DFT results

At the PET-OMAD-S (machine-learned potential) level, ScBiS3 in #161 shows a G_Hill of 24.92 GPa, a Young's modulus E in the Hill approximation of 66.21 GPa, a single-crystal elastic constant C11 of 98.16 GPa, a single-crystal elastic constant C12 of 54.29 GPa, a single-crystal elastic constant C13 of 48.76 GPa and a single-crystal elastic constant C33 of 82.82 GPa. According to GGA-PBEsol, K2CdBr4 in C2/m has a G_Hill of 7.91 GPa, a Young's modulus E in the Hill approximation of 20.12 GPa, a νH of 0.272, a speed of sound (longitudinal, polycrystalline) of 2.539 km/s, a vt (polycrystal) of 1.421 km/s and an elastic Debye temperature θD of 150.1 K. At the r²SCAN level, BaTe in #194 shows a G_Hill of 16.07 GPa, a Young's modulus E in the Hill approximation of 40.88 GPa, a single-crystal elastic constant C11 of 45.20 GPa, a single-crystal elastic constant C12 of 21.77 GPa and a single-crystal elastic constant C13 of 16.85 GPa. At the PET-OMAD-S (machine-learned potential) level, Ca2MgH6 in #164 shows a G_Hill of 38.55 GPa, a Young's modulus E in the Hill approximation of 92.43 GPa, a single-crystal elastic constant C11 of 90.35 GPa, a single-crystal elastic constant C12 of 22.52 GPa, a single-crystal elastic constant C13 of 32.91 GPa and a single-crystal elastic constant C33 of 106.7 GPa. At the SevenNet-0 (machine-learned potential) level, MgGa2GeN4 in #6 shows a G_Hill of 80.00 GPa, a Young's modulus E in the Hill approximation of 206.0 GPa, a νH of 0.287, a speed of sound (longitudinal, polycrystalline) of 7.253 km/s, a vt (polycrystal) of 3.962 km/s and an elastic Debye temperature θD of 576.0 K. According to EAM (force field), Ta8Al in #139 has a G_Hill of 60.17 GPa, a Young's modulus E in the Hill approximation of 161.1 GPa, a single-crystal elastic constant C11 of 225.0 GPa, a single-crystal elastic constant C12 of 138.4 GPa, a single-crystal elastic constant C13 of 136.5 GPa and a single-crystal elastic constant C33 of 220.7 GPa. According to PET-OMAD-S (machine-learned potential), MgTi2Ir in #225 has a G_Hill of 33.32 GPa, a Young's modulus E in the Hill approximation of 93.06 GPa, a single-crystal elastic constant C11 of 174.2 GPa, a single-crystal elastic constant C12 of 137.3 GPa, a single-crystal elastic constant C44 of 49.49 GPa and a νH of 0.396. According to GGA-PBEsol, In2Ga4AsP3Sb2 in #5 has a G_Hill of 32.79 GPa, a Young's modulus E in the Hill approximation of 83.69 GPa, a νH of 0.276, an estimated Vickers hardness (empirical correlation) of 4.952 GPa, a speed of sound (longitudinal, polycrystalline) of 4.553 km/s and a vt (polycrystal) of 2.533 km/s.